Computed values

- amorphous SiO₂ surface model (OH coverage = 4.1 nm⁻²), band of the O-H stretch of hydrogen-bonded OH bonded to Si (the higher in wavenumber of 2 such; one mode per cell) at the reacting site before the step O-H* + O-Hf(OH)3* → (O)2Hf(OH)2* + H2O (earlier: HfCl4 binds at O-H and loses Cl as HCl, then H2O replaces the grafted group's Cl with OH, releasing HCl (three times)), cell covering 1.5 square nanometres: PBEsol (remark: one small patch, and a learned potential made the glass) mean length of the stretching bonds 0.991 Å